First-principles data

[PBEsol] nickel monosilicide [Pnma], randomly placed Mo atoms on Ni sites, 12.0 per 100 lattice sites, or 24% of the Ni sites (remark: a cell changed shape, which a film might not allow): typical Mo–Mo nearest-neighbor distance = 2.69 Å, typical nearest-neighbor distance from Mo to Ni = 2.73 Å, typical nearest-neighbor distance from Mo to Si = 2.43 Å, typical Ni–Ni nearest-neighbor distance = 2.69 Å, typical nearest-neighbor distance from Ni to Si = 2.29 Å, typical Si–Si nearest-neighbor distance = 2.57 Å
[PBEsol] tungsten carbide [P-6m2], randomly placed Mo atoms on W sites, 11.8 per 100 lattice sites, or 24% of the W sites: typical Mo–Mo nearest-neighbor distance = 2.85 Å, typical nearest-neighbor distance from Mo to W = 2.82 Å, typical nearest-neighbor distance from Mo to C = 2.19 Å, typical W–W nearest-neighbor distance = 2.83 Å, typical nearest-neighbor distance from W to C = 2.18 Å, typical C–C nearest-neighbor distance = 2.82 Å
[PBEsol] rhodium [Fm-3m], randomly placed Mo atoms on Rh sites, 5.8 per 100 lattice sites: typical Mo–Mo nearest-neighbor distance = 3.44 Å, typical nearest-neighbor distance from Mo to Rh = 2.62 Å, typical Rh–Rh nearest-neighbor distance = 2.65 Å
[PBEsol] amorphous Ru36Mo24N40, melt-quenched (remark: some light atoms bonded to each other; not fully relaxed; a learned potential made the glass): typical nearest-neighbour Mo–Mo separation = 2.84 Å, typical distance from Mo to its nearest Ru neighbor = 2.67 Å, typical distance from Mo to its nearest N neighbor = 1.98 Å, typical nearest-neighbour Ru–Ru separation = 2.59 Å, typical distance from Ru to its nearest N neighbor = 1.98 Å, typical nearest-neighbour N–N separation = 2.64 Å